First-principles data

NaInS₂ [R3̄m] by LDA (remark: doubtful) → me* 0.39 m₀